Simulation summary

compound & case & functional & remark & binding energy E_b of the gallium 2p3/2 level with respect to the vacuum level of the surface without adsorbates (calibrated to one measured line) [eV] \\
\hline
bare β-Ga2O3 (010) surface & surface Ga atom (bonded to 3 O, and to N of the adsorbate; 0.2 Å below the adsorbate-free surface's top heavy atom; one of 3 alike) beside intact adsorbed Hf(NMe2)4, adsorption density 0.73 nm⁻² & r2SCAN ΔSCF on r2SCAN+rVV10 geometries & its lab check passed, but had no case like this; the surface is metastable, as it has a lower form; partly dissociated, with a bond stretched by over 18%; its calibration, in a metal, may not carry over; a bond of the surface opens & 1122.96 \\